DD-r²SCANH predicts that a F substitutional on O in tetragonal molybdenum oxytetrachloride in I4 (1 in 4) (remark: doubtful: the run may have ended in a false, metastable or unconverged electronic or spin state) has a calculated maximum gap around the Fermi energy of 1.518 eV.

HISS+SOC predicts that Ag2SbAlS4 in P1 (remark: doubtful: it relaxed to a cell whose proportions differ from the given one's by over 8%) has a calculated maximum gap around the Fermi energy of 2.452 eV and a calculated electronic gap between occupied and empty levels of 2.452 eV.

HSE06 gives Zr substituting for Hf (site 2 of 2) in Hf3N4 in C2/m (1 in 12) a calculated maximum gap around the Fermi energy of 1.877 eV and a calculated electronic gap between occupied and empty levels of 1.877 eV. Experiment gives undoped Hf3N4 (cubic (c-Hf3N4), I-43d) a band gap of 1.8 eV.

r²SCAN+rVV10 gives Pb substituting for In (site 2 of 2) in In3Al3B2N8 in Cmm2 (1 in 6) (remark: doubtful) a calculated maximum gap around the Fermi energy of 0.243 eV.

LDA predicts that Si substituting for O (site 1 of 3) in Ta2O5 in Pmmn (2.5% Si) has a calculated maximum gap around the Fermi energy of 1.345 eV and a calculated electronic gap between occupied and empty levels of 0.311 eV. In experiments on undoped Ta2O5 (phase not stated), the band gap is 4.0 eV (approximate).

HSE06 predicts that an As substitutional on S in cubic ordered ZnS$_{0.25}$Se$_{0.75}$ in P-43m (1 in 4) has a calculated maximum gap around the Fermi energy of 2.288 eV and a calculated electronic gap between occupied and empty levels of 0.000 eV.

r²SCAN gives Ca substituting for Ba in cubic BaF2 in Fm-3m (1 in 8) a calculated maximum gap around the Fermi energy of 6.884 eV and a calculated electronic gap between occupied and empty levels of 6.884 eV. When undoped BaF2 (Fm-3m) is measured, the band gap is 10.5 eV.

HSE06 predicts that monoclinic SrHOI in C2/m has a calculated maximum gap around the Fermi energy of 4.868 eV and a calculated electronic gap between occupied and empty levels of 4.868 eV.